When La₄SnSeS₂ in P2/m, No. 10 is calculated with r2SCAN+rVV10, the colour CIELAB (L*) is 63, the colour CIELAB (a*) is 4, the colour CIELAB (b*) is 3 and the colour CIELAB (C*) is 5.